Simulation summary

We ran DFT (r2SCAN) on Zr2ON2 (space group C2) and found that its computed E$_{g}$^dir is 2.39 eV.
We ran r²SCAN+rVV10 on monoclinic CuMnTe$_{4}$ (space group P2$_{1}$/c) and found that its density of states at the Fermi energy including spin-orbit interaction is 0.33 per eV per atom.
We ran r²SCAN+rVV10 on triclinic C$_{12}$H$_{12}$FNO$_{3}$ (space group P$\bar{1}$) and found that its B/G is 2.33, its P-wave velocity V$_{P}$ is 3.63 km/s, its shear wave velocity is 1.90 km/s, its average sound velocity is 2.12 km/s, its θ$_{Debye}$ is 304 K and its theoretical minimum κ$_{L}$ is 0.96 W/mK.
We ran r²SCAN+rVV10 on tetragonal Ga$_{2}$SbSe$_{4}$ (space group P4/nnc) and found that its rigidity modulus is 21.9 GPa, its E is 51.7 GPa, its lateral contraction ratio ν is 0.18, its ρ is 5.21 g cm⁻³, its bulk modulus B is 25.8 GPa and its universal anisotropy index (5G_V/G$_{R}$ + K$_{V}$/K$_{R}$ − 6) is 0.46.
When tetragonal La$_{2}$Ni$_{2}$Pd$_{5}$In (space group P4/mbm) is calculated with DFT (r2SCAN), the average volume of lanthanum atoms by Bader partitioning is 19.5 Å³, the average volume of nickel atoms by Bader partitioning is 12.6 Å³, the average volume of palladium atoms by Bader partitioning is 19.0 Å³ and the average volume of indium atoms by Bader partitioning is 18.9 Å³.
We ran r²SCAN+rVV10 on La4SiBiN (space group Cmcm) and found that its net magnetization is 0.072 T and its degree of spin polarisation at the Fermi energy is 41 %.
We ran DFT (r2SCAN) on trigonal Tl$_{3}$AcAs$_{2}$O$_{6}$ (space group P$\bar{3}$m1) and found that its nearest-neighbour As–O distance is 1.76 Å, its nearest-neighbour Ac–O distance is 2.47 Å and its nearest-neighbour Tl–O distance is 2.97 Å.
We ran DFT (r2SCAN) on tetragonal Zr$_{2}$MoNi (space group P4/mmm) and found that its average Zr Bader charge is 1.21 e, its average Mo Bader charge is -1.15 e and its average Ni Bader charge is -1.26 e.
We ran DFT (r2SCAN) on rhombohedral BaCa$_{2}$Ag$_{9}$ (space group R$\bar{3}$m) and found that its ε″ (interband, 0.5 eV) is 134, its ε″ (interband, 0.75 eV) is 73, its ε″ (interband, 1 eV) is 35, its ε″ (interband, 1.25 eV) is 22, its ε″ (interband, 1.5 eV) is 12 and its ε″ (interband, 2 eV) is 5.7.
When tetragonal KRh$_{2}$As$_{2}$ (space group I4/mmm) is calculated with DFT (r2SCAN), the unscreened plasma energy of the conduction electrons is 3.39 eV, the unscreened plasma energy (minimum over polarisation directions) is 1.46 eV, the lowest plasmon energy ħω_pl is 11.67 eV, the solar absorptivity of the opaque material is 60 %, the luminous transmittance of a 10 nm thick film is 32 % and the width of the hyperbolic frequency range is 0.05 eV.
We ran DFT (r2SCAN) on tetragonal Y$_{2}$Pd$_{4}$GaSi$_{3}$ (space group P$\bar{4}$m2) and found that its reflectivity at 450 nm is 44 %, its reflectivity at 550 nm is 55 %, its reflectivity at 633 nm is 55 % and its reflectivity at 650 nm is 56 %.
When TiNbAu4 (space group P4/mmm) is calculated with DFT (r2SCAN), the optical dielectric constant (real part, 633 nm) is -2.5 and the imaginary part of the relative permittivity at 633 nm is 13.
We ran r²SCAN+rVV10 shifted to the HSE06 gap on monoclinic C$_{8}$H$_{12}$CuN$_{4}$O$_{6}$V$_{2}$ (space group P2$_{1}$/c) and found that its static refractive index n(0) is 1.83, its high-frequency dielectric constant is 3.34, its refractive index at 589 nm is 1.87, its Δn (long-wavelength limit) is 0.117, its Δn at 589 nm is 0.134 and its V-number is 24.
When C2H8I3NSn (space group Pna21) is calculated with r²SCAN+rVV10, the average electron effective mass is 1.70 m0.
When monoclinic Nb$_{3}$CS$_{3}$ (space group P2$_{1}$/m) is calculated with DFT (r2SCAN), the ε″ (interband, 0.5 eV) is 16, the ε″ (interband, 0.75 eV) is 15, the ε″ (interband, 1 eV) is 20, the ε″ (interband, 1.25 eV) is 17, the ε″ (interband, 1.5 eV) is 18 and the ε″ (interband, 2 eV) is 20.
When orthorhombic BaPt$_{2}$Zn$_{3}$ (space group Cmcm) is calculated with DFT (r2SCAN), the bulk modulus B is 91 GPa.